Computed values

At the r2SCAN+U level, BiMnO3 (bismuth manganite) (space group Pnma, #62) shows an rms displacement u_rms of Bi along [100] at T = 298 K of 0.082 Å, a √⟨u_b²⟩ of Bi at 298 K of 0.098 Å, an rms displacement of Bi along c at 298 K of 0.081 Å, an rms displacement u_rms of Mn along [100] at T = 298 K of 0.067 Å, a √⟨u_b²⟩ of Mn at 298 K of 0.063 Å and an rms displacement of Mn along c at 298 K of 0.073 Å.

According to r2SCAN+rVV10, MnSn2Te4 (space group C2/m, #12) has an rms displacement u_rms of Mn along [100] at T = 298 K of 0.121 Å, a √⟨u_b²⟩ of Mn at 298 K of 0.120 Å, an rms displacement of Mn along c at 298 K of 0.157 Å, an rms displacement u_rms of Sn along [100] at T = 298 K of 0.138 Å, a √⟨u_b²⟩ of Sn at 298 K of 0.133 Å and an rms displacement of Sn along c at 298 K of 0.128 Å.

At the r2SCAN+U level, CrVO4-type titanium(III) phosphate shows an rms displacement u_rms of Ti along [100] at T = 298 K of 0.067 Å, a √⟨u_b²⟩ of Ti at 298 K of 0.067 Å, an rms displacement of Ti along c at 298 K of 0.066 Å, an rms displacement u_rms of P along [100] at T = 298 K of 0.057 Å, a √⟨u_b²⟩ of P at 298 K of 0.060 Å and an rms displacement of P along c at 298 K of 0.068 Å.

At the r2SCAN+U level, CsMnF4·2H2O (space group C2/c, #15) shows an rms displacement u_rms of O along [100] at T = 298 K of 0.155 Å, a √⟨u_b²⟩ of O at 298 K of 0.201 Å, an rms displacement of O along c at 298 K of 0.148 Å, an rms displacement u_rms of H along [100] at T = 298 K of 0.178 Å, a √⟨u_b²⟩ of H at 298 K of 0.215 Å and an rms displacement of H along c at 298 K of 0.183 Å.